Simulation summary

- KHF2 [No. 166]: r2SCAN static relative permittivity 5.0
- Li2O [Fm-3m], +4.5% uniaxial strain along [001], other dimensions held: PBEsol static relative permittivity 8.2; vs measured: unstrained Li2O (Fm-3m): static permittivity = 6 (at 7-15 GHz, before irradiation, microwave cavity perturbation)
- cubic Sr2MgMoO6: r²SCAN+D3(BJ) static relative permittivity 28.3
- antifluorite Mg2C, ε_biax = +2.25% in the (110) plane, all other strains zero: LDA static relative permittivity 17.8